According to r2SCAN meta-GGA, Hf2ZrScNb4 (Cmm2) (1 + 1 superlattice) has an average bond length from Sc to its 14 closest atoms of 3.271 Å.